Calculations on the (001) surface plane of scheelite-type scandium vanadate (10.5 Å film) with PBEsol+U yield an electron affinity of 5.14 eV.